First-principles data

Formula	Theory	Energy from the start [eV]
Si: silicon with 1 N and 2 S added, and 4 Si removed, in charge state +1, structure eaee41	PBEsol	-1.68